{"formula": "HfTiCr4", "sg": "F-43m", "case": "neutral Cr_Hf, 24-atom simulation cell", "xc": "r²SCAN+rVV10", "N(E) within ~0.4 eV of E_F [states/eV per atom]": 0.660}
{"formula": "Sc4Ru3Si", "sg": "P4/mmm", "case": "(110) surface, 6.9 Å film", "xc": "DFT (PBEsol)", "E_surf [J/m2]": 1.99}
{"formula": "Ba3SiI2(010) surface", "sg": "Fddd", "case": "d_slab = 3.5 Å", "xc": "HSE06 hybrid DFT", "mean NN distance [Å]": 3.251, "film thickness measured between the outermost atomic centers [Å]": 0.006, "closest atom–atom distance [Å]": 3.025}
{"formula": "SrAg2Zn", "sg": "R-3m", "xc": "HSE06 hybrid DFT", "remark": "doubtful: it includes the strain energy of another functional's geometry", "ΔE_f [eV atom⁻¹]": -0.20}
{"formula": "Cs2Pb2STe2(010) surface", "sg": "C2/m", "case": "d_slab = 7.9 Å", "xc": "HSE06 hybrid DFT", "E_vac − E_CBM [eV]": 2.14}
{"formula": "W2Si", "sg": "I4/mcm", "case": "Ga substituting for Si, 1 in 8", "xc": "r²SCAN-L", "energy of substitution [eV]": 1.06}
{"formula": "Mg2PtSn", "sg": "P63/mmc", "case": "(0001) surface, 16.9 Å film", "xc": "r2SCAN meta-GGA", "mean NN distance [Å]": 2.715, "film thickness measured between the outermost atomic centers [Å]": 15.44, "closest atom–atom distance [Å]": 2.665}
{"formula": "La5Se4S", "sg": "I4/mmm", "case": "(100) surface, 8.5 Å film", "xc": "r2SCAN meta-GGA", "mean NN distance [Å]": 2.962, "film thickness measured between the outermost atomic centers [Å]": 6.697, "closest atom–atom distance [Å]": 2.836}
{"formula": "Zr3TaSe7Te", "sg": "Cm", "case": "two-dimensional (2D) nanosheet, layer number N = 1", "xc": "r²SCAN+D3(BJ)", "vacuum work function [eV]": 5.07}
{"formula": "HgHI", "sg": "P1", "case": "sheet, 1 layer", "xc": "r²SCAN+D3(BJ)", "ΔE_f [eV atom⁻¹]": -0.27}
{"formula": "Pt4Cu", "sg": "I4/m", "xc": "DFT (PBEsol)", "N(E) within ~0.4 eV of E_F [states/eV per atom]": 1.103, "Hill-averaged shear modulus G_H [GPa]": 71.43, "Hill-averaged Young's modulus [GPa]": 196.6, "c11 [GPa]": 336.9, "c12 [GPa]": 214.3, "c13 [GPa]": 238.9}
{"formula": "Mg3HfNi4", "sg": "P4/mmm", "case": "neutral H_i, 32-atom simulation cell", "xc": "DFT-LDA", "N(E) within ~0.4 eV of E_F [states/eV per atom]": 0.580}
{"formula": "Bi3S4", "sg": "R-3m", "xc": "HSE06+D3(BJ)", "remark": "doubtful: it includes the strain energy of another functional's geometry", "ΔE_f [eV atom⁻¹]": -0.37}
{"formula": "Cs2Au4AsP", "sg": "Amm2", "xc": "DFT (PBEsol)", "highest Gamma-point phonon wavenumber of the calculated cell [1/cm]": 354.0, "mixing energy relative to CsAu2P and CsAu2As in the Cmcm structure [meV atom⁻¹]": 3.977}
{"formula": "Pt3Ge2", "sg": "Cmcm", "xc": "r2SCAN meta-GGA", "a [Å]": 3.505, "unit-cell parameter b [Å]": 12.22, "lattice constant c [Å]": 7.568}
{"formula": "Ba2CuGa7", "sg": "P4mm", "case": "neutral Ba vacancy (next to 4 Cu and 12 Ga), 30-atom cell", "xc": "DFT (PBEsol)", "N(E) within ~0.4 eV of E_F [states/eV per atom]": 0.391}